YGaSe2 (R-3m) by r2SCAN+rVV10 => mean Bader basin volume V_Bader of Y 15.3 Å3, mean Bader basin volume V_Bader of Ga 22.3 Å3, mean Bader basin volume V_Bader of Se 33.3 Å3
C₂O₆SbTl (C2/c) by r2SCAN+rVV10 => mean Bader basin volume V_Bader of Tl 29.7 Å3, mean Bader basin volume V_Bader of Sb 18.4 Å3, mean Bader basin volume V_Bader of C 3.3 Å3, mean Bader basin volume V_Bader of O 14.9 Å3
GeSi₃Zr₄ (Pm) by r2SCAN => mean Bader basin volume V_Bader of Zr 15.2 Å3, mean Bader basin volume V_Bader of Ge 21.3 Å3, mean Bader basin volume V_Bader of Si 20.5 Å3
C8H6Cd2I4N4 (P21/c) by r2SCAN+rVV10 => mean Bader basin volume V_Bader of Cd 17.8 Å3, mean Bader basin volume V_Bader of C 9.8 Å3, mean Bader basin volume V_Bader of N 12.6 Å3, mean Bader basin volume V_Bader of H 5.7 Å3, mean Bader basin volume V_Bader of I 47.2 Å3
Na2ZrI6 (R-3) by r2SCAN+rVV10 => mean Bader basin volume V_Bader of Na 9.9 Å3, mean Bader basin volume V_Bader of Zr 14.3 Å3, mean Bader basin volume V_Bader of I 50.4 Å3
S₄Sb₂Sr (P2₁/c) by r2SCAN+rVV10 => mean Bader basin volume V_Bader of Sr 19.4 Å3, mean Bader basin volume V_Bader of Sb 21.8 Å3, mean Bader basin volume V_Bader of S 28.3 Å3
GeInY (Cmcm) by r2SCAN => mean Bader basin volume V_Bader of Y 16.9 Å3, mean Bader basin volume V_Bader of In 24.3 Å3, mean Bader basin volume V_Bader of Ge 27.8 Å3
Cl₆Cs₃Ti (C2/c) by r2SCAN+U+rVV10 => mean Bader basin volume V_Bader of Cs 37.4 Å3, mean Bader basin volume V_Bader of Ti 9.6 Å3, mean Bader basin volume V_Bader of Cl 32.6 Å3
Ag₁₄SnZn (Amm2) by r2SCAN => mean Bader basin volume V_Bader of Ag 17.5 Å3, mean Bader basin volume V_Bader of Zn 14.6 Å3, mean Bader basin volume V_Bader of Sn 19.9 Å3
CaLu₂O₄ (Cmcm) by r2SCAN => mean Bader basin volume V_Bader of Ca 11.8 Å3, mean Bader basin volume V_Bader of Lu 11.8 Å3, mean Bader basin volume V_Bader of O 14.5 Å3
Au₂Ba₃Bi₄ (C2/m) by r2SCAN+rVV10 => mean Bader basin volume V_Bader of Ba 29.5 Å3, mean Bader basin volume V_Bader of Au 32.3 Å3, mean Bader basin volume V_Bader of Bi 39.8 Å3
In₃PtSc₃Sn₂ (P-62m) by r2SCAN => mean Bader basin volume V_Bader of Sc 13.3 Å3, mean Bader basin volume V_Bader of Pt 26.1 Å3, mean Bader basin volume V_Bader of In 22.3 Å3, mean Bader basin volume V_Bader of Sn 33.4 Å3
Ba₂Pd₃Zn₅ (Ibam) by r2SCAN => mean Bader basin volume V_Bader of Ba 25.6 Å3, mean Bader basin volume V_Bader of Pd 24.2 Å3, mean Bader basin volume V_Bader of Zn 17.8 Å3
Au₃Ga₈Y₃ (C2/m) by r2SCAN => mean Bader basin volume V_Bader of Y 15.9 Å3, mean Bader basin volume V_Bader of Au 25.2 Å3, mean Bader basin volume V_Bader of Ga 17.8 Å3
Cu₇GaSi₂ (I4/mmm) by r2SCAN => mean Bader basin volume V_Bader of Cu 12.8 Å3, mean Bader basin volume V_Bader of Ga 13.6 Å3, mean Bader basin volume V_Bader of Si 13.8 Å3
Al₇Ca₂Zn (P-4m2) by r2SCAN => mean Bader basin volume V_Bader of Ca 15.0 Å3, mean Bader basin volume V_Bader of Zn 22.5 Å3, mean Bader basin volume V_Bader of Al 21.9 Å3
La₂Pd₉Ti (P4/mmm) by r2SCAN => mean Bader basin volume V_Bader of La 17.9 Å3, mean Bader basin volume V_Bader of Ti 9.9 Å3, mean Bader basin volume V_Bader of Pd 17.9 Å3
Al₃Ir₂NiTi₂Zr (Amm2) by r2SCAN => mean Bader basin volume V_Bader of Zr 13.0 Å3, mean Bader basin volume V_Bader of Ti 10.0 Å3, mean Bader basin volume V_Bader of Ni 24.4 Å3, mean Bader basin volume V_Bader of Ir 27.8 Å3, mean Bader basin volume V_Bader of Al 8.6 Å3
C10H10CoF6O5 (P-1) by r2SCAN+rVV10 => mean Bader basin volume V_Bader of Co 8.8 Å3, mean Bader basin volume V_Bader of H 5.7 Å3, mean Bader basin volume V_Bader of C 8.2 Å3, mean Bader basin volume V_Bader of O 15.0 Å3, mean Bader basin volume V_Bader of F 15.3 Å3
AgCl₄HgNa (Imma) by r2SCAN+rVV10 => mean Bader basin volume V_Bader of Na 8.8 Å3, mean Bader basin volume V_Bader of Ag 19.5 Å3, mean Bader basin volume V_Bader of Hg 21.4 Å3, mean Bader basin volume V_Bader of Cl 28.2 Å3
BaNpO₆Ti (P-31c) by r2SCAN+U => mean Bader basin volume V_Bader of Ba 26.1 Å3, mean Bader basin volume V_Bader of Np 14.3 Å3, mean Bader basin volume V_Bader of Ti 7.0 Å3, mean Bader basin volume V_Bader of O 16.3 Å3
Sc4CuAu2Zn (R-3m) by r2SCAN => mean Bader basin volume V_Bader of Sc 11.4 Å3, mean Bader basin volume V_Bader of Cu 21.5 Å3, mean Bader basin volume V_Bader of Au 30.1 Å3, mean Bader basin volume V_Bader of Zn 21.3 Å3
CaLa2CoSn (P4/mmm) by r2SCAN => mean Bader basin volume V_Bader of Ca 15.5 Å3, mean Bader basin volume V_Bader of La 26.4 Å3, mean Bader basin volume V_Bader of Co 22.1 Å3, mean Bader basin volume V_Bader of Sn 53.3 Å3
PPdSr (Pmc2₁) by r2SCAN => mean Bader basin volume V_Bader of Sr 18.6 Å3, mean Bader basin volume V_Bader of Pd 23.2 Å3, mean Bader basin volume V_Bader of P 24.1 Å3
AlB2-type CaSi₂ by r2SCAN => mean Bader basin volume V_Bader of Ca 14.0 Å3, mean Bader basin volume V_Bader of Si 23.6 Å3
CoFeGeZn (I-4m2) by r2SCAN => mean Bader basin volume V_Bader of Fe 11.2 Å3, mean Bader basin volume V_Bader of Co 11.8 Å3, mean Bader basin volume V_Bader of Zn 10.9 Å3, mean Bader basin volume V_Bader of Ge 14.2 Å3
Al₅Fe (Pmma) by r2SCAN => mean Bader basin volume V_Bader of Fe 28.1 Å3, mean Bader basin volume V_Bader of Al 12.5 Å3
B₄NiSc (Pbam) by r2SCAN => mean Bader basin volume V_Bader of Sc 9.2 Å3, mean Bader basin volume V_Bader of Ni 9.5 Å3, mean Bader basin volume V_Bader of B 8.4 Å3
Zr2B3 (Cmcm) by r2SCAN => mean Bader basin volume V_Bader of Zr 13.2 Å3, mean Bader basin volume V_Bader of B 10.4 Å3
Ba₃O₉ReY₂ (P-3m1) by r2SCAN => mean Bader basin volume V_Bader of Ba 23.6 Å3, mean Bader basin volume V_Bader of Y 11.8 Å3, mean Bader basin volume V_Bader of Re 9.2 Å3, mean Bader basin volume V_Bader of O 14.2 Å3
NbS2Br2 (C2/m) by r2SCAN+rVV10 => mean Bader basin volume V_Bader of Nb 12.4 Å3, mean Bader basin volume V_Bader of S 23.7 Å3, mean Bader basin volume V_Bader of Br 30.7 Å3
La₂LiO₄Rb (Cmcm) by r2SCAN => mean Bader basin volume V_Bader of Rb 26.1 Å3, mean Bader basin volume V_Bader of Li 3.1 Å3, mean Bader basin volume V_Bader of La 19.5 Å3, mean Bader basin volume V_Bader of O 17.4 Å3